Calculated properties

| compound | space group | functional | remark | energy of mixing from K2HgO2 and Rb2HgO2 in the I4/mmm structure [meV/atom] |
|---|---|---|---|---|
| Hg$_2$KO$_4$Rb$_3$ | #38 | PBE | doubtful: it includes the strain energy of another functional's geometry | 6.128 |